First-principles data

Formula, Theory, Remark, Result
single Al atom adsorbed at a close-packed step of V(110), transition-state theory on RPBE with PBEsol's prefactor, "the same calculation in r2SCAN+rVV10 missed its lab check on barriers; the program warned about an electronic state; only a scale, as the barrier is under 3 kT", terrace hopping rate per path at 250 °C 1.9e+11 s⁻¹; terrace hopping rate per path at 400 °C 3.3e+11 s⁻¹
isolated titanium adatom at a B step on Ti(0001), transition-state theory on PBEsol, "the same calculation in r2SCAN+rVV10 missed its lab check on barriers; functionals disagree on its spin; only a scale, as the barrier is under 3 kT", terrace hopping rate per path at 25 °C 1e+11 s⁻¹; terrace hopping rate per path at 100 °C 1.7e+11 s⁻¹; terrace hopping rate per path at 250 °C 3.1e+11 s⁻¹; terrace hopping rate per path at 400 °C 4.3e+11 s⁻¹
isolated Sn adatom at the A-type step (square microfacet) of Ir(111), transition-state theory on r2SCAN+rVV10, "this method missed its lab check on barriers; only a scale, as the barrier is under 3 kT", terrace hopping rate per path at 400 °C 8.9e+10 s⁻¹
a single Al adatom at a B step (with a triangular microfacet) of Re(0001), transition-state theory on RPBE with r2SCAN+rVV10's prefactor, the same calculation in r2SCAN+rVV10 missed its lab check on barriers, terrace hopping rate per path at 25 °C 8.6e+08 s⁻¹; terrace hopping rate per path at 100 °C 4.7e+09 s⁻¹; terrace hopping rate per path at 250 °C 3.2e+10 s⁻¹; terrace hopping rate per path at 400 °C 9.4e+10 s⁻¹
isolated Ru(ads) at step B (triangular microfacet) of Pd(111), transition-state theory on r2SCAN+rVV10 with PBEsol's prefactor, "this method missed its lab check on barriers; the adatom is metastable, as it's lower once it enters or rearranges the surface; the slab's magnetism may be an artefact", terrace hopping rate per path at 25 °C 4.4e+10 s⁻¹; terrace hopping rate per path at 100 °C 9.9e+10 s⁻¹
isolated Mn adatom at the A-type step (square microfacet) of Pt(111), transition-state theory on RPBE with PBEsol's prefactor, "the same calculation in r2SCAN+rVV10 missed its lab check on barriers; only a scale, as the barrier is under 3 kT", terrace hopping rate per path at 400 °C 1.9e+11 s⁻¹
isolated Au adatom at the A-type step (square microfacet) of Rh(111), transition-state theory on r2SCAN+rVV10 with PBEsol's prefactor, "this method missed its lab check on barriers; the slab's magnetism may be an artefact; only a scale, as the barrier is under 3 kT", terrace hopping rate per path at 250 °C 5.8e+10 s⁻¹; terrace hopping rate per path at 400 °C 1.1e+11 s⁻¹
isolated Bi adatom at the A-type step (square microfacet) of Cu(111), transition-state theory on r2SCAN+rVV10, "this method missed its lab check on barriers; only a scale, as the barrier is under 3 kT", terrace hopping rate per path at 25 °C 1.8e+11 s⁻¹; terrace hopping rate per path at 100 °C 2.6e+11 s⁻¹; terrace hopping rate per path at 250 °C 3.9e+11 s⁻¹; terrace hopping rate per path at 400 °C 4.9e+11 s⁻¹
isolated Ag(ads) at step B (triangular microfacet) of Au(111), transition-state theory on PBEsol with r2SCAN+rVV10's prefactor, the same calculation in r2SCAN+rVV10 missed its lab check on barriers, terrace hopping rate per path at 25 °C 5e+10 s⁻¹
single In atom adsorbed at a close-packed step of Nb(110), transition-state theory on PBEsol, "the same calculation in r2SCAN+rVV10 missed its lab check on barriers; only a scale, as the barrier is under 3 kT", terrace hopping rate per path at 250 °C 7.3e+10 s⁻¹; terrace hopping rate per path at 400 °C 1.3e+11 s⁻¹
single Mo adatom at an A step (with a square microfacet) of fcc Co(111), transition-state theory on r2SCAN+rVV10 with RPBE's prefactor, "this method missed its lab check on barriers; the adatom is metastable, as it's lower once it enters or rearranges the surface; the saddle is unconfirmed; functionals disagree on its spin", terrace hopping rate per path at 25 °C 1.6e+09 s⁻¹; terrace hopping rate per path at 100 °C 7.2e+09 s⁻¹; terrace hopping rate per path at 250 °C 4.2e+10 s⁻¹; terrace hopping rate per path at 400 °C 1.1e+11 s⁻¹
a single Pt adatom at a close-packed step of Ag(100), transition-state theory on RPBE with r2SCAN+rVV10's prefactor, "the same calculation in r2SCAN+rVV10 missed its lab check on barriers; the adatom is metastable, as it's lower once it enters or rearranges the surface", terrace hopping rate per path at 25 °C 0.00025 s⁻¹; terrace hopping rate per path at 100 °C 0.41 s⁻¹; terrace hopping rate per path at 250 °C 1900 s⁻¹; terrace hopping rate per path at 400 °C 200000 s⁻¹